DFT results

Q: What does HSE06 give for a pair made of a substitutional gold atom and a substitutional indium atom in c-Si (charge -1, spin 1/2, about Cs symmetry, nucleus: Si with 3 Si at 2.33 to 2.36 Å and 1 In at 2.54 Å, 4.57 Å from the atom with the most spin, mean of 2 alike) (remark: the isotropic part lacks core polarization)?
A: The ²⁹Si Fermi contact term is -11.3 MHz and the anisotropic ²⁹Si hyperfine constant b (A∥ = a + 2b) is -3.79 MHz.

Q: What does r²SCAN+rVV10 give for a surface N atom (bonded to H and 2 Si; 0.3 Å below the adsorbate-free surface's top heavy atom) beside reacted AsH3 (split into AsH (on N and Si), H (on Si) and H (on N)) on bare β-Si3N4(0001) (coverage 0.67 per nm²) (remark: the surface is metastable, as it has a lower form; other products may be lower)?
A: The bonded N–H distance is 1.02 Å, the shortest N-Si bond distance is 1.72 Å and the distance from N to its farthest bonded Si neighbor is 1.73 Å.

Q: What does B3LYP-D4/C-PCM with no outer waters give for [Bi(CH3N5)2(OH)2(H2O)]⁺ dissolved in water (roughly square pyramidal, singlet, ligand bound by 2 ring N, protonated at ring N ×2; ligand, in any protonation state: 5-aminotetrazolate)?
A: The largest harmonic wavenumber is 3807 1/cm.

Q: What does rev-vdW-DF2 give for the transition state for diffusion of Cl into the Si-terminated C54-TiSi2(111) surface (axes a < b < c, 1.5 Cl atoms/nm², between its most stable site on the surface and that 2.15 to 4.3 Å deep) (remark: the clean surface is partly reconstructed; the saddle leads to a state with a displaced host atom)?
A: The vertical position of Cl above the clean surface's outermost atoms is -2.71 Å, the shortest Cl–Ti distance is 2.43 Å, the shortest Cl–Si distance is 2.44 Å and the net Bader charge of Cl is -0.88 e.

Q: What does LAK on r²SCAN geometries give for a Ga atom (with a share of the trapped electrons; neighbours O at 1.85, 1.87 and 2.02 Å; nearest metal Ga at 2.55 Å; 1.7 Å from the defect) at an O vacancy (charge 0; the missing O was bonded to 2 Ga and 1 Zn; nearest metals Ga at 1.5 Å, Ga at 1.7 Å, Ga at 3.5 Å, Ga at 3.6 Å and Zn at 3.6 Å) in amorphous ternary oxide containing gallium and zinc in a mole ratio of 1 to 1 (remark: such values missed their lab check; a learned potential made the glass; includes a lasting rearrangement of the glass)?
A: The nuclear quadrupole coupling constant C_Q of ⁷¹Ga is 20.6 MHz and the electric field gradient asymmetry parameter is 0.57.

Task: estimate the harmonic transition-state theory on r²SCAN+rVV10//rev-vdW-DF2 result for decomposition of adsorbed Ir(CH2CHCH2)(CO)3 to adsorbed Ir(CH2CHCH2)(CO)2 and adsorbed CO on Ir(211) with 7.7 preadsorbed O atoms per nm² (1.82 nm² cell) (remark: the same calculation in rev-vdW-DF2 missed its lab check on clean surfaces' barriers; may be too fast, as any rise to the separated fragments isn't counted).
Answer: log10 γ (reaction probability per gas-phase collision with the surface, no blocking by the layer, 300 °C) 0.0

Q: What does r2SCAN give for argon in an interstitial position in AlCo [Pm-3m, #221] (most stable site, Ar next to 2 Co and 4 Al) (remark: run without spin, though r2SCAN would give the crystal moments)?
A: The Ar Bader charge is -0.68 e and the Bader atomic volume of argon is 12.8 Å3.

Task: estimate the PBEsol on HSE06 geometries result for a pair made of a fluorine-for-oxygen substitution and a nitrogen-for-oxygen substitution in rutile GeO2 (charge +1, spin 1/2, about C2v symmetry, nucleus: O with 3 Ge at 1.89 to 1.90 Å, 2.65 Å from the atom with the most spin, mean of 4 alike).
Answer: a_iso(¹⁷O) -4.79 MHz, axial component of the ¹⁷O hyperfine tensor, (A∥ − A_iso)/2 -5.32 MHz, CQ(¹⁷O) 7.53 MHz and local spin population from Voronoi analysis 0.030 electrons

Task: estimate the HISS result for O vacancy near the amorphous HfO2/amorphous In2O3 interface (1.0 Å into the amorphous HfO2 from interface 1, at a site bonded to 3 Hf + 1 In, Fermi level at the VBM of amorphous In2O3, against O2 molecules) (remark: one site in one model; not checked against measurements).
Answer: ΔHf (q = 0) 5.28 eV

Task: estimate the r²SCAN+rVV10 result for (Be, Ti)-codoped w-AlN with Be on 4.17% and Ti on 4.17% of cation sites (stress-free, one quasi-random Al44Be2Ti2N48 cell).
Answer: mean Born effective charge of nitrogen at right angles to the c axis -2.55 e and mean Z*∥(N), parallel to c -2.73 e

Q: What does DD-r²SCAN give for a pair made of a nitrogen-for-oxygen substitution and hydrogen in an interstitial position in zincite (ZnO) (net spin 1 μB at charge +1 and 0 μB at charge 0, in a metastable form at charge +1) (remark: from an extrapolated curve; such values missed their lab check)?
A: The structural relaxation energy of the q = +1 state from the atomic positions of the q = 0 state is 0.92 eV.

Task: estimate the ωB97X-D3(BJ) result for the transition state for conversion of Mo(OH)2Cl3 and H2O into Mo(OH)3Cl2 and HCl by homogeneous vapor-phase protonolysis (doublet path).
Answer: magnitude of the imaginary wavenumber 420 1/cm, net charge of the first reactant fragment from Hirshfeld population analysis 0.02 e and net spin population on the first reactant fragment 0.99

Task: estimate the r²SCAN+rVV10 result for the etch step (*Ge)2(*SiH)Ge• + CCl4(g) → (*Ge)2(*SiH)GeCl + CCl3(g) (the dangling bond taking Cl from CCl4) on Si0.5Ge0.5(100)-(2×1), with one H on each dimer atom (1.22 nm² cell) (remark: its k-points omit Γ, so the gap may be too wide; one random arrangement of the alloy).
Answer: slab valence band maximum (VBM) including surface states, relative to vacuum, before reaction -4.99 eV, LUMO level of the slab before the etch step (E_vac = 0) -4.10 eV and vacuum-referenced energy of the slab's highest occupied state after reaction and desorption of any volatile product -5.39 eV

Q: What does HSE06 give for a tungsten-for-gallium substitution in β-Ga2O3 (charge 0, spin 3/2, on the Ga site with 6 O at a mean 2.00 Å, about Cs symmetry, nucleus: Ga with 4 O at 1.83 to 1.87 Å, 3.33 Å from the atom with the most spin) (remark: rough, as it's sensitive to the k-mesh; the isotropic part lacks core polarization)?
A: The smallest-magnitude principal value of the ⁶⁹Ga hyperfine tensor is 16.5 MHz, the middle principal value of A(⁶⁹Ga) by magnitude is 17.0 MHz and the ⁶⁹Ga principal hyperfine coupling constant (largest in magnitude) is 19.0 MHz.

Q: What does rev-vdW-DF2 give for an adsorbed N atom on NiAl(100) with Al termination (the most weakly bound atom of an adsorbed layer of 4.5 N atoms/nm² (3 per cell), with the others left on the surface, most stable site)?
A: The smallest of the three nitrogen vibration frequencies in the rigid-lattice approximation is 356 1/cm, the N vibrational frequency (second highest of three modes, frozen lattice) is 398 1/cm and the frozen-host frequency of the hardest of the three vibrational modes of the nitrogen atom is 479 1/cm.

Q: What does RPBE + transition-state theory with a kT/h prefactor give for an O vacancy in the near-interface region of SiO2 on polar-face 4H-SiC (3.1 Å into the amorphous SiO2 from interface 1, the Si face, (0001), of 4H-SiC against SiO2, total charge 0, reaction: Si-Si + NH3 → Si-NH2 + H-Si) (remark: one path at one site in one model; the bonds that change differ from those named; an end point may not be fully relaxed; the reactants have a lower arrangement; not checked against measurements)?
A: The log₁₀ of the forward reaction rate (s⁻¹) including zero-point energy at 125 °C is -1.1 and the log₁₀ of the forward reaction rate (s⁻¹) including zero-point energy at 400 °C is 4.8.

Q: What does LDA on r²SCAN+rVV10 geometries give for an orthorhombic (Pca2_1) Hf0.5Zr0.5O2(001) ferroelectric capacitor with Ti-terminated TiN(111) electrodes at zero bias (8 cation planes thick, ordered alloy, rock-salt TiN strained to fit the film, abrupt single-domain model, polarization counted from cubic fluorite, with W in place of all the outermost cations and 1 O added for each outermost cation at its top interface, polarized toward the top interface) (remark: not checked against measurements; sensitive to spin; the reference film became distorted at an interface)?
A: The Δ(E_CBM − EF) at the top interface relative to the stoichiometric termination is 1.70 eV.

Task: estimate the transition-state theory on r²SCAN+rVV10 result for the reaction O-H* + ZrCp(NMe2)3 → O-Zr(C5H5)(NMe2)2* + HNMe2 (first ligand exchange) on hydroxylated monoclinic HfO2(-111), with 2.3 terminal OH, 2.3 bridging OH and 2.3 H2O per nm² (1.31 nm² cell) (remark: this method missed its lab check on barriers).
Answer: log₁₀ of the first-order rate constant for reaction from the adsorbed state, in s⁻¹, at 100 °C 10.4, log₁₀ of the first-order rate constant for reaction from the adsorbed state, in s⁻¹, at 200 °C 11.0, log₁₀ of the first-order rate constant for reaction from the adsorbed state, in s⁻¹, at 300 °C 11.4 and log₁₀ of the first-order rate constant for reaction from the adsorbed state, in s⁻¹, at 400 °C 11.6

Q: What does r2SCAN give for a Ge monovacancy in the vicinity of the Si0.75Ge0.25(110)/SiO2 interface with Si0.75Ge0.25 epitaxially strained to Si (2.8 Å into the Si0.75Ge0.25 from interface 1, at a site bonded to 4 Si) (remark: one site in one model; one charge is only metastable; the defect moves or rebonds away from this site; a nearby site is lower; a lower state of another sort isn't counted; the same calculation in HSE06 missed its lab check)?
A: The +2/+1 CTL relative to the Si0.75Ge0.25 VBM is -0.07 eV.

Q: What does rev-vdW-DF2 give for the reaction MoF6* → MoF5* + F* on Mo(321) precovered with 10.8 O per nm² (1.11 nm² cell) (remark: the layer rearranges into a higher form than its reference, and a lower one may exist; further bonds break past the saddle)?
A: The breaking Mo-F bond distance at the TS is 2.86 Å, the absolute value of the transition-state imaginary frequency, frozen slab is 59 1/cm, the q_Bader(ads) at the TS is -1.47 e and the ZPE correction to the forward barrier is 0.00 eV.

Q: What does r²SCAN with semicore states give for a Zn atom (bonded to 6 O at 1.93 to 2.41 Å) in amorphous ternary oxide containing gallium and zinc in a mole ratio of 5 to 1 (defect-free, quenched sample 3) (remark: such values missed their lab check; a learned potential made the glass)?
A: The C_Q(⁶⁷Zn) is -22.5 MHz.

Task: estimate the r2SCAN result for ZnSe:P (F-43m, N_P = 3.4×10²⁰ cm⁻³, 1.56% of Se sites) (periodic array of neutral dopants, at the undoped r2SCAN lattice, no spin-orbit coupling) (remark: not checked against measurements).
Answer: number of free holes per dopant atom 1

Task: estimate the r²SCAN with HSE06 band edges + a polaron self-interaction correction result for Si on Se's site in MgZn7Se8 [F-43m] (an ordered alloy, on the 16e site with 4 Zn neighbours at a mean 2.47 Å) (remark: may be too deep; the host's gap may be too narrow).
Answer: (-/2-) thermodynamic transition level above the valence band edge 2.00 eV and (-/2-) thermodynamic transition level below the conduction band edge 0.49 eV

Task: estimate the DD-RSH-CAM result for a tungsten-for-indium substitution in ordered In0.25Al0.75P [P-43m, #215] (an ordered alloy) (remark: spin-orbit coupling matters here, and is left out; less sure for a partly filled d or f shell).
Answer: (+/0) thermodynamic transition level above the valence band edge 1.60 eV, (+/0) thermodynamic transition level below the conduction band edge 0.95 eV, (0/-) thermodynamic transition level above the valence band edge 2.13 eV and (0/-) thermodynamic transition level below the conduction band edge 0.41 eV